Relaxed structures from a DFT study of interstitial O near the interface of amorphous Al2O3 on amorphous In3GaZn2O8

They can include metastable forms and reference structures, such as a clean host or a free molecule. Learned potentials proposed many of the starting structures, and made any amorphous part.

A periodic cell (Al52Ga10In30O159Zn20, charge -2), relaxed in r2SCAN:
271
Lattice="11 0 0 0 11 0 0 0 26.1985" pbc="T T T"
O 7.539 9.459 0.245
O 0.332 10.065 0.211
In 8.323 3.497 0.296
In 2.588 3.742 0.633
Zn 3.601 0.315 0.703
O 5.607 7.157 0.718
Zn 6.889 0.2 0.789
Ga 5.771 5.255 1.034
O 5.99 3.154 1.13
O 9.247 5.156 1.066
In 3.496 7.455 1.061
O 1.31 7.722 1.149
In 9.397 9.1 1.06
O 3.884 5.213 1.41
In 0.098 6.02 1.393
Zn 0.07 2.423 1.571
O 9.201 2.247 1.698
O 3.273 9.676 1.724
O 3.304 2.015 1.894
Zn 1.336 9.699 1.935
O 1.053 3.98 2.268
O 5.849 0.101 2.447
O 9.428 7.506 2.432
O 0.868 0.803 2.549
O 8.861 10.499 2.593
Zn 8.454 5.724 2.724
In 5.346 2.121 2.777
O 6.519 5.592 2.797
O 3.92 7.281 3.151
Zn 4.153 5.198 3.396
Ga 10.345 0.109 3.478
Ga 2.346 1.545 3.452
Zn 8.877 2.734 3.509
O 0.559 6.529 3.64
O 0.262 9.452 3.647
In 4.285 9.46 3.553
O 7.169 1.974 3.942
O 9.439 4.502 4.044
Ga 10.182 7.758 4.138
O 4.709 3.52 4.195
O 6.151 8.931 4.217
In 7.277 10.703 4.155
O 3.522 0.358 4.282
In 0.647 4.45 4.312
Zn 2.31 7.139 4.281
O 10.025 1.485 4.609
In 6.421 6.897 4.578
O 2.674 5.303 4.801
O 1.772 2.585 4.869
O 8.534 7.145 5.05
O 2.956 8.711 5.254
Zn 1.193 9.496 5.394
In 6.325 2.891 5.626
O 8.8 10.159 5.642
O 6.84 5.009 5.699
O 10.824 8.136 5.934
Zn 4.314 0.511 6.035
O 6.341 0.503 5.99
In 8.959 5.01 6.079
In 3.164 3.902 6.158
O 0.118 4.876 6.317
O 5.219 7.008 6.325
In 9.161 1.054 6.491
Zn 1.193 1.602 6.511
O 4.521 2.387 6.598
O 8.139 2.975 6.758
In 8.835 8.422 6.908
O 1.153 10.672 6.879
Zn 0.382 6.603 7.071
In 3.899 8.292 7.173
Zn 5.885 5.519 7.343
O 10.627 2.023 7.493
O 4.287 10.341 7.617
O 2.132 2.88 7.703
O 9.355 6.451 7.677
O 1.768 7.793 7.909
In 6.428 10.805 8.022
O 4.184 4.758 8.056
O 7.186 8.799 8.152
Ga 0.893 9.499 8.245
O 8.368 0.597 8.411
In 4.009 2.59 8.679
O 5.962 1.788 8.893
In 7.8 2.823 8.874
O 6.843 4.859 8.939
O 10.162 9.21 8.901
In 0.381 3.096 9.048
Zn 8.62 5.682 9.299
O 4.37 8.122 9.313
O 9.464 3.929 9.714
Zn 2.261 7.545 9.842
O 3.177 1.145 9.946
O 1.773 9.706 9.862
In 3.9 10.182 9.882
In 4.827 5.236 10.053
In 6.57 8.323 10.14
In 9.262 0.11 10.217
O 6.004 10.4 10.198
O 10.814 1.442 10.385
O 1.758 3.849 10.371
O 8.515 7.267 10.476
Ga 10.152 8.151 10.498
Zn 1.437 0.487 10.669
O 4.587 3.281 10.688
O 0.535 7.011 10.752
Zn 5.969 1.596 10.909
O 7.972 1.741 10.883
O 3.187 6.324 11.019
O 6.027 6.479 11.204
Ga 2.925 2.813 11.489
O 9.839 9.612 11.665
In 9.353 2.971 11.829
In 1.383 5.398 11.93
O 3.628 9.579 12.026
Zn 7.9 6.397 12.178
O 2.082 1.348 12.287
In 4.458 7.507 12.251
O 6.199 8.721 12.458
O 10.917 4.015 12.565
O 5.277 1.377 12.693
O 8.147 4.592 12.669
O 2.854 4.14 12.77
Zn 5.3 10.46 12.852
O 10.043 1.406 13.282
O 8.603 7.671 13.495
Ga 9.826 9.077 13.518
Ga 0.867 1.414 13.623
In 2.299 9.325 13.624
O 3.273 7.43 13.874
O 0.45 8.332 13.923
Ga 5.812 2.315 14.17
O 7.623 2.505 14.3
Al 0.057 4.158 14.319
O 0.794 5.712 14.269
O 5.435 4.135 14.405
Al 8.012 4.238 14.38
Zn 3.433 4.193 14.483
In 6.986 8.495 14.499
O 1.272 10.886 14.538
O 6.008 10.283 14.674
O 1.091 2.809 14.777
O 9.242 10.008 15.027
In 9.126 1.218 15.168
O 9.563 4.028 15.232
Al 0.469 7.124 15.263
O 7.418 5.604 15.367
O 5.476 7.417 15.677
Al 3.534 7.525 15.704
O 3.031 9.294 15.65
O 5.093 1.591 15.767
Al 5.626 5.383 15.779
O 3.836 5.688 15.828
Al 5.993 0.099 16.204
O 10 7.431 16.227
Al 1.801 10.452 16.244
O 2.985 3.474 16.341
O 1.852 6.953 16.337
O 7.604 0.7 16.487
O 7.755 8.246 16.539
Al 1.281 2.562 16.602
Al 8.456 6.533 16.6
O 10.456 1.97 16.745
Al 2.277 5.196 16.697
Al 9.467 9.246 16.739
O 2.146 1.052 16.84
O 0.663 4.316 16.923
Al 4.516 2.803 16.95
O 0.293 9.757 16.998
O 5.724 4.1 17.123
Al 9.838 3.656 17.187
Al 6.093 7.914 17.372
O 5.558 9.861 17.471
O 8.984 5.193 17.637
O 8.153 2.906 17.704
O 6.814 6.26 17.821
O 4.131 7.701 17.872
Al 7.275 4.407 18.034
Al 8.125 1.18 18.155
O 2.687 10.19 18.192
O 8.556 10.154 18.19
O 4.269 1.938 18.416
O 2.59 5.263 18.425
Al 4.158 9.37 18.494
Al 2.588 1.065 18.691
O 1.516 2.581 18.671
Al 0.981 9.577 18.682
Al 2.883 6.9 18.929
O 6.591 0.74 19.038
O 10.334 3.548 19.087
Al 1.163 4.356 19.122
O 1.534 7.958 19.146
O 6.603 8.294 19.083
Al 7.016 9.984 19.171
O 10.424 9.062 19.401
O 0.886 0.243 19.476
O 9.377 1.087 19.478
Al 10.946 1.899 19.469
O 0.146 5.761 19.494
Al 7.252 6.709 19.631
O 7.51 4.742 19.814
Al 9.48 5.041 19.82
Al 5.165 1.519 19.941
O 8.978 6.837 19.904
Al 10.783 7.425 19.912
Al 9.464 10.375 20.034
O 4.48 9.294 20.234
O 3.397 0.88 20.352
O 3.548 6.706 20.531
O 7.897 9.967 20.757
O 5.912 2.925 20.906
O 1.932 4.269 20.877
O 5.998 6.409 20.865
O 0.531 1.925 21.199
Al 6.155 4.681 21.302
Al 4.883 7.814 21.309
Al 0.928 0.188 21.382
O 5.574 0.506 21.426
Al 3.895 10.532 21.44
O 9.802 4.654 21.572
Al 2.973 5.502 21.649
O 0.165 7.462 21.629
O 2.089 9.865 21.566
O 10.321 10.504 21.638
Al 1.426 3.083 22.074
Al 6.461 1.801 22.237
O 4.385 4.607 22.264
Al 1.707 8.168 22.384
O 6.072 8.595 22.378
Al 7.483 9.528 22.413
Al 0.088 5.768 22.472
O 3.56 8.164 22.595
O 8.149 2.256 22.721
O 7.182 4.846 22.831
O 1.857 6.263 22.771
Al 8.818 4.058 22.941
O 2.791 2.389 23.016
O 0.629 4.024 23.284
O 8.932 8.898 23.325
Al 10.395 9.985 23.307
O 3.982 10.854 23.285
O 0.967 0.442 23.402
Al 4.143 3.407 23.534
O 7.066 10.988 23.553
O 5.607 2.424 23.694
O 9.842 5.963 23.716
Al 2.632 0.797 23.824
O 0.706 8.833 23.838
Al 8.355 1.21 24.176
Al 6.545 5.754 24.237
Al 4.122 7.865 24.205
O 4.961 6.372 24.277
Al 9.207 7.43 24.339
Al 5.421 10.694 24.3
O 9.789 0.243 24.534
O 9.349 3.513 24.603
Al 0.079 3.841 24.919
O 7.541 7.109 24.853
O 5.263 9.071 24.964
Al 0.489 0.578 25.287
O 4.01 3.361 25.317
O 2.757 8.002 25.333
O 2.32 0.574 25.51
O 7.465 1.733 25.633
Al 5.689 2.542 25.579
O 6.625 4.602 25.596
Al 0.97 8.407 25.593
O 5.192 0.718 25.782
O 0.425 2.302 25.819
O 10.21 7.786 25.768
Al 6.514 8.179 25.833
O 1.024 4.924 25.958

A periodic cell (Al52Ga10In30O159Zn20, charge +2), relaxed in r2SCAN:
271
Lattice="11 0 0 0 11 0 0 0 26.1985" pbc="T T T"
O 0.351 10.067 0.219
O 7.551 9.469 0.259
In 8.268 3.513 0.379
In 2.566 3.747 0.636
O 5.565 7.149 0.634
Zn 6.933 0.224 0.821
Zn 3.616 0.334 0.778
O 9.239 5.176 1.025
Ga 5.746 5.258 1.051
In 3.491 7.45 1.106
In 9.41 9.117 1.085
O 5.992 3.191 1.165
O 1.342 7.733 1.175
O 3.868 5.213 1.422
In 0.098 6.044 1.411
Zn 0.064 2.442 1.617
O 9.199 2.249 1.724
O 3.288 9.671 1.741
O 3.315 2.041 1.918
Zn 1.354 9.706 1.96
O 1.054 3.988 2.276
O 9.433 7.502 2.423
O 5.854 0.103 2.453
O 0.871 0.802 2.548
O 8.857 10.534 2.574
Zn 8.461 5.732 2.715
In 5.344 2.125 2.801
O 6.527 5.618 2.778
O 3.958 7.265 3.179
Zn 4.13 5.186 3.409
Ga 10.343 0.11 3.482
Ga 2.348 1.537 3.454
Zn 8.881 2.73 3.541
O 0.565 6.526 3.626
O 0.247 9.45 3.632
In 4.293 9.461 3.567
O 7.174 1.97 3.945
O 9.438 4.506 4.023
Ga 10.186 7.746 4.126
In 7.271 10.69 4.14
O 4.713 3.526 4.234
O 3.538 0.365 4.278
In 0.648 4.452 4.31
Zn 2.315 7.131 4.274
O 6.141 8.925 4.27
O 10.063 1.494 4.618
In 6.408 6.881 4.564
O 2.656 5.297 4.81
O 1.781 2.575 4.874
O 8.53 7.118 5.027
O 2.945 8.72 5.231
Zn 1.181 9.496 5.367
In 6.334 2.857 5.642
O 8.821 10.142 5.583
O 6.844 4.987 5.72
O 10.835 8.114 5.91
Zn 4.314 0.489 6.032
O 6.35 0.498 5.982
In 3.187 3.862 6.115
In 8.963 5.002 6.06
O 0.11 4.842 6.311
O 5.146 6.906 6.284
In 9.16 1.016 6.458
Zn 1.171 1.609 6.482
O 4.522 2.356 6.622
O 8.168 2.943 6.746
O 1.138 10.683 6.846
In 8.854 8.398 6.854
Zn 0.393 6.573 7.047
In 3.879 8.256 7.126
Zn 5.845 5.47 7.325
O 10.632 1.994 7.493
O 4.285 10.301 7.604
O 2.106 2.863 7.689
O 9.366 6.429 7.66
O 1.778 7.773 7.857
O 7.154 8.736 8.027
In 6.423 10.751 7.989
O 4.172 4.708 8.075
Ga 0.913 9.476 8.197
O 8.361 0.553 8.36
In 3.981 2.541 8.686
In 7.78 2.748 8.843
O 10.161 9.166 8.795
O 5.94 1.708 8.891
O 6.817 4.806 8.896
In 0.373 3.043 9.094
Zn 8.631 5.59 9.236
O 4.342 8.051 9.261
O 9.435 3.843 9.676
Zn 2.287 7.488 9.786
O 1.788 9.664 9.822
In 3.919 10.129 9.846
O 3.206 1.099 9.985
In 6.556 8.197 9.97
In 9.267 0.036 10.141
In 4.845 5.158 10.068
O 6.038 10.252 10.188
Ga 10.162 8.036 10.328
O 10.819 1.357 10.36
O 1.858 3.718 10.352
O 8.505 7.188 10.399
O 0.544 6.9 10.604
Zn 1.444 0.423 10.656
O 4.638 3.207 10.711
Zn 5.964 1.578 10.896
O 7.953 1.626 10.853
O 3.202 6.266 11.013
O 6.014 6.478 11.15
Ga 2.994 2.689 11.532
O 9.845 9.498 11.511
In 9.25 2.89 11.827
In 1.435 5.282 11.807
O 3.701 9.55 11.988
Zn 7.89 6.323 12.096
In 4.442 7.479 12.228
O 2.071 1.252 12.306
O 10.855 3.972 12.374
O 7.939 4.473 12.517
O 6.205 8.599 12.57
O 5.282 1.231 12.671
O 2.885 4.029 12.812
Zn 5.468 10.357 12.772
O 10.008 1.36 13.299
Ga 9.869 8.954 13.287
O 8.646 7.552 13.46
Ga 0.827 1.414 13.611
In 2.418 9.477 13.62
O 0.576 8.397 13.758
O 3.33 7.504 13.919
O 0.909 5.646 13.98
Al 10.954 4.202 14.1
Ga 5.855 2.08 14.177
O 5.659 3.925 14.208
Al 7.532 4.204 14.214
O 7.672 2.404 14.418
Zn 3.783 4.415 14.365
In 7.041 8.434 14.494
O 6.309 10.377 14.638
O 1.345 10.959 14.608
O 0.924 2.876 14.715
O 9.385 9.887 14.84
O 9.419 4.502 14.912
Al 0.741 7.062 14.915
In 9.105 1.078 15.202
O 7.27 5.711 15.273
Al 3.615 7.607 15.728
O 3.113 9.37 15.673
O 10.17 7.258 15.823
O 5.54 7.614 15.841
O 5.175 1.529 15.858
O 4.002 5.745 15.862
Al 8.963 5.929 15.889
Al 6.085 0.029 16.248
O 1.916 6.908 16.201
Al 10.037 9.011 16.25
O 2.993 3.522 16.251
Al 5.743 5.747 16.287
Al 1.937 10.552 16.288
Al 1.21 2.649 16.479
O 7.744 0.451 16.733
O 10.37 2.071 16.666
Al 2.351 5.193 16.683
O 7.742 8.308 16.664
O 2.08 1.181 16.896
Al 4.505 2.818 16.924
O 0.644 4.326 17.026
O 0.453 9.732 16.958
O 5.742 4.101 17.123
Al 9.747 3.551 17.435
O 8.684 9.024 17.419
O 5.421 9.857 17.376
O 8.847 5.127 17.457
Al 6.097 8.124 17.558
O 8.024 2.857 17.869
O 6.508 6.317 17.934
O 4.034 7.778 17.935
Al 7.226 4.432 18.093
O 2.621 10.303 18.218
Al 7.895 1.185 18.34
O 2.573 5.321 18.43
Al 4.084 9.47 18.436
O 4.217 2.035 18.454
Al 2.539 1.178 18.747
Al 0.918 9.642 18.723
O 1.422 2.611 18.828
Al 2.81 6.961 18.959
Al 1.132 4.396 19.094
O 1.423 7.996 19.143
O 6.456 0.571 19.175
O 10.174 3.504 19.203
O 6.653 8.479 19.248
O 9.336 0.866 19.343
O 0.04 5.76 19.442
O 10.287 9.121 19.371
O 0.831 0.255 19.579
Al 10.881 1.87 19.561
Al 7.193 6.793 19.675
O 7.497 4.778 19.844
Al 10.703 7.445 19.896
Al 5.085 1.562 19.974
Al 9.423 5.059 19.972
O 8.925 6.844 19.979
O 4.495 9.411 20.199
Al 6.359 9.984 20.305
Al 9.486 10.36 20.28
O 3.363 0.928 20.424
O 3.469 6.78 20.57
O 1.841 4.34 20.905
O 5.948 6.405 20.909
O 5.923 2.863 20.957
O 7.969 10.15 21.043
O 0.417 1.937 21.3
Al 6.123 4.658 21.339
Al 4.837 7.781 21.336
O 5.579 0.395 21.411
Al 0.936 0.226 21.502
Al 3.783 10.531 21.518
O 0.168 7.43 21.618
O 2.062 9.858 21.567
O 9.813 4.669 21.654
Al 2.949 5.512 21.663
O 10.383 10.46 21.774
O 6.149 8.814 22.006
Al 1.377 3.117 22.097
O 4.358 4.58 22.223
Al 6.494 1.714 22.298
Al 1.705 8.189 22.415
Al 0.103 5.76 22.555
O 3.607 8.285 22.603
O 8.165 2.268 22.69
Al 7.562 9.569 22.664
O 7.177 4.84 22.84
O 1.879 6.327 22.809
O 2.757 2.418 23.013
Al 8.794 4.044 22.97
O 0.645 4.069 23.338
O 3.973 10.928 23.323
O 1.005 0.433 23.461
Al 4.136 3.401 23.527
O 8.977 8.896 23.489
Al 10.438 10.009 23.46
O 7.053 0.077 23.595
O 5.584 2.389 23.696
O 9.855 5.908 23.818
Al 2.641 0.874 23.91
O 0.729 8.81 23.874
O 4.993 6.437 24.081
Al 6.54 5.755 24.242
Al 4.126 7.903 24.228
Al 8.485 1.431 24.259
Al 9.236 7.382 24.45
Al 5.413 10.793 24.363
O 9.817 0.312 24.603
O 9.327 3.369 24.6
O 5.364 9.092 24.839
O 7.539 7.105 24.86
Al 0.047 3.877 24.964
O 4 3.382 25.308
Al 0.515 0.62 25.383
O 2.796 8.035 25.358
O 2.335 0.638 25.586
Al 5.678 2.583 25.605
O 6.575 4.593 25.581
Al 1.007 8.408 25.639
O 7.448 1.776 25.67
O 5.184 0.757 25.844
O 10.252 7.766 25.836
Al 6.531 8.201 25.84
O 0.445 2.353 25.864
O 1.011 4.967 25.974

A periodic cell (Al52Ga10In30O159Zn20), relaxed in r2SCAN:
271
Lattice="11 0 0 0 11 0 0 0 26.1985" pbc="T T T"
O 7.552 9.476 0.24
O 0.351 10.071 0.21
In 8.253 3.525 0.393
In 2.564 3.739 0.638
O 5.553 7.166 0.623
Zn 6.953 0.239 0.812
Zn 3.623 0.328 0.775
O 9.239 5.186 1.012
Ga 5.741 5.274 1.046
O 5.991 3.191 1.147
In 3.477 7.452 1.099
In 9.405 9.106 1.079
O 1.325 7.732 1.158
O 3.863 5.214 1.411
In 0.103 6.029 1.422
Zn 0.053 2.428 1.624
O 9.186 2.241 1.709
O 3.283 9.667 1.739
O 3.303 2.031 1.91
Zn 1.348 9.713 1.959
O 1.048 3.982 2.268
O 5.856 0.111 2.423
O 9.448 7.495 2.414
O 0.867 0.793 2.554
O 8.857 10.519 2.567
Zn 8.466 5.729 2.717
In 5.346 2.121 2.787
O 6.533 5.629 2.755
O 3.933 7.251 3.167
Zn 4.122 5.177 3.414
Ga 10.334 0.094 3.496
Ga 2.346 1.537 3.464
Zn 8.869 2.722 3.534
O 0.568 6.51 3.622
O 0.249 9.44 3.634
In 4.28 9.441 3.577
O 7.165 1.959 3.945
O 9.441 4.499 4.014
Ga 10.19 7.735 4.129
In 7.264 10.689 4.144
O 4.713 3.516 4.197
O 6.155 8.909 4.196
O 3.533 0.351 4.274
In 0.647 4.43 4.315
Zn 2.311 7.114 4.295
O 10.043 1.491 4.605
In 6.415 6.876 4.575
O 2.658 5.281 4.822
O 1.768 2.571 4.876
O 8.538 7.12 5.018
O 2.95 8.702 5.233
Zn 1.184 9.482 5.375
In 6.308 2.866 5.631
O 8.827 10.142 5.579
O 6.845 4.984 5.682
O 10.841 8.097 5.909
Zn 4.298 0.488 6.042
O 6.327 0.47 5.975
In 8.955 4.98 6.062
In 3.137 3.884 6.194
O 0.109 4.831 6.308
O 5.169 6.935 6.286
In 9.153 1.026 6.467
Zn 1.174 1.575 6.504
O 4.504 2.362 6.601
O 8.132 2.938 6.741
In 8.861 8.396 6.862
O 1.189 10.644 6.865
Zn 0.381 6.557 7.064
In 3.882 8.243 7.143
Zn 5.863 5.471 7.322
O 10.615 1.948 7.514
O 4.28 10.293 7.613
O 2.114 2.825 7.722
O 9.358 6.414 7.657
O 1.78 7.744 7.872
O 7.162 8.726 8.034
In 6.418 10.74 7.993
O 4.167 4.706 8.067
Ga 0.919 9.454 8.211
O 8.348 0.532 8.371
In 3.986 2.528 8.689
In 7.778 2.75 8.846
O 10.165 9.139 8.799
O 5.939 1.698 8.887
O 6.827 4.796 8.912
In 0.368 2.999 9.085
Zn 8.632 5.578 9.25
O 4.354 8.036 9.269
O 9.44 3.829 9.698
Zn 2.266 7.473 9.814
O 1.788 9.641 9.839
In 3.921 10.113 9.859
O 3.214 1.082 10.006
In 4.832 5.164 10.048
In 6.553 8.18 9.98
In 9.258 0.034 10.153
O 6.043 10.237 10.193
Ga 10.152 8.024 10.347
O 10.817 1.338 10.395
O 1.818 3.691 10.384
O 8.495 7.175 10.413
O 0.522 6.873 10.621
Zn 1.447 0.407 10.674
O 4.631 3.212 10.7
Zn 5.96 1.594 10.898
O 7.95 1.633 10.864
O 3.189 6.257 11.032
O 6.003 6.456 11.162
Ga 2.997 2.677 11.535
O 9.83 9.489 11.522
In 9.249 2.89 11.848
In 1.426 5.248 11.835
O 3.703 9.53 11.986
Zn 7.875 6.312 12.117
O 2.076 1.239 12.326
In 4.439 7.461 12.252
O 10.816 3.991 12.45
O 7.959 4.474 12.589
O 6.213 8.576 12.572
O 5.291 1.228 12.67
Zn 5.491 10.348 12.742
O 2.891 4.004 12.82
O 10.011 1.343 13.31
Ga 9.886 8.937 13.304
O 8.655 7.542 13.469
Ga 0.829 1.427 13.624
In 2.44 9.495 13.626
O 0.612 8.387 13.707
O 0.95 5.622 14.008
O 3.339 7.523 13.953
Ga 5.878 2.05 14.182
O 5.663 3.887 14.231
Al 10.928 4.225 14.18
Al 7.537 4.192 14.281
Zn 3.795 4.395 14.362
O 7.692 2.391 14.456
In 7.051 8.452 14.493
O 6.341 10.398 14.635
O 1.343 10.959 14.616
O 0.901 2.872 14.748
Al 0.786 7.069 14.891
O 9.412 9.872 14.863
O 9.421 4.527 15.07
In 9.135 1.058 15.224
O 7.236 5.679 15.312
O 3.139 9.398 15.684
O 10.241 7.255 15.775
Al 3.627 7.624 15.779
O 5.192 1.517 15.879
O 3.995 5.738 15.853
O 5.545 7.614 15.854
Al 8.894 6.075 15.972
Al 6.127 0.03 16.248
O 1.926 6.924 16.208
O 2.988 3.518 16.267
Al 5.715 5.748 16.315
Al 10.051 8.98 16.28
Al 1.941 10.555 16.289
Al 1.214 2.652 16.514
O 7.875 8.001 16.557
O 10.376 2.077 16.705
Al 2.351 5.202 16.669
O 7.781 0.427 16.751
O 2.089 1.177 16.901
Al 4.503 2.812 16.927
O 0.639 4.349 17.009
O 0.468 9.74 16.966
O 5.719 4.102 17.153
Al 9.745 3.627 17.355
O 5.496 9.817 17.358
O 8.835 5.202 17.53
Al 6.265 8.123 17.507
O 8.787 8.746 17.468
O 8.026 2.897 17.828
O 3.96 7.768 17.882
O 6.465 6.307 17.975
Al 7.214 4.456 18.103
O 2.655 10.306 18.232
Al 7.906 1.227 18.32
O 2.555 5.326 18.422
Al 4.117 9.437 18.381
O 4.212 2.032 18.46
Al 2.538 1.176 18.747
Al 0.925 9.656 18.727
O 1.431 2.634 18.794
Al 2.773 6.971 18.942
Al 1.099 4.421 19.067
O 6.463 0.599 19.157
O 10.187 3.541 19.155
O 1.404 8.014 19.161
O 6.674 8.486 19.235
O 9.331 0.909 19.348
O 0.031 5.801 19.426
O 10.292 9.166 19.389
Al 10.879 1.904 19.516
O 0.844 0.286 19.553
Al 7.186 6.798 19.688
O 7.481 4.775 19.863
Al 9.42 5.085 19.93
Al 10.674 7.479 19.906
Al 5.083 1.57 19.974
O 8.906 6.858 20.018
O 4.504 9.414 20.167
Al 6.361 10 20.273
Al 9.48 10.399 20.272
O 3.35 0.947 20.439
O 3.46 6.794 20.55
O 1.827 4.363 20.897
O 5.938 6.415 20.917
O 5.917 2.865 20.965
O 7.962 10.176 21.03
O 0.419 1.962 21.267
Al 6.129 4.663 21.329
Al 4.828 7.796 21.31
O 5.577 0.397 21.39
Al 0.939 0.253 21.475
O 2.05 9.869 21.548
Al 3.777 10.528 21.497
O 9.823 4.676 21.617
O 0.144 7.457 21.625
Al 2.941 5.531 21.651
O 10.376 10.508 21.767
O 6.146 8.821 21.989
Al 1.365 3.14 22.082
O 4.353 4.594 22.212
Al 6.503 1.71 22.3
Al 1.684 8.19 22.391
Al 0.1 5.786 22.518
O 3.603 8.304 22.583
Al 7.551 9.591 22.644
O 8.168 2.301 22.684
O 7.174 4.859 22.838
O 1.881 6.336 22.81
O 2.747 2.443 23.009
Al 8.816 4.106 22.965
O 0.624 4.078 23.331
O 3.97 10.942 23.303
O 1.008 0.458 23.446
Al 10.433 10.029 23.442
Al 4.133 3.418 23.515
O 8.968 8.919 23.471
O 7.033 0.096 23.565
O 5.578 2.401 23.686
O 9.808 5.906 23.77
Al 2.643 0.892 23.893
O 0.727 8.836 23.863
O 4.977 6.445 24.084
Al 6.527 5.77 24.233
Al 4.111 7.914 24.211
Al 8.529 1.506 24.258
Al 5.407 10.804 24.345
Al 9.221 7.395 24.417
O 9.822 0.336 24.592
O 9.332 3.37 24.598
O 7.526 7.125 24.84
O 5.352 9.103 24.823
Al 0.058 3.868 24.963
O 3.996 3.388 25.298
O 2.787 8.047 25.349
Al 0.525 0.619 25.373
O 2.345 0.631 25.57
Al 5.674 2.583 25.591
O 6.574 4.616 25.578
Al 0.995 8.415 25.625
O 7.449 1.791 25.651
O 5.182 0.763 25.828
O 10.24 7.777 25.801
Al 6.519 8.217 25.828
O 0.457 2.349 25.864
O 1.012 4.966 25.968
